DFT results

[r²SCAN with semicore states] amorphous InGaZnO4 with a low mass density of 5.53 g cm⁻³, O atom (bonded to 2 In and 1 Zn at 1.93 to 2.06 Å), defect-free, quenched sample 6 (remark: such values missed their lab check; a learned potential made the glass): ¹⁷O QCC (C_Q) = 5.35 MHz